Computed values

When Ag$_{4}$Al$_{2}$Ba$_{3}$ [C2/m, #12] is calculated with DFT (r2SCAN), the shear modulus is 11.3 GPa, the Young's modulus is 30.4 GPa, the negative ratio of transverse to axial strain is 0.35, the mass per unit volume is 5.63 g/cm³, the bulk modulus is 33.0 GPa and the universal elastic anisotropy (A$_{U}$) is 2.3.

When K$_{2}$NaTaTe$_{4}$ [I$\bar{4}$2m, #121] is calculated with r2SCAN+rVV10, the enthalpy of formation is -0.88 eV per atom.